DFT results

crystal & space group & system & method & ionization potential [eV] \\
\hline
Ba2CuO2I & P21/m & (001) surface & r2SCAN & 3.94 \\